Simulation summary

At the rSCAN level, MgO6TaV (space group No. 8) (remark: doubtful: the cell and its end members may not have kept one structure) shows a mixing energy relative to MgV2O6 and MgTa2O6 in the C2/m structure of 11.54 meV per atom.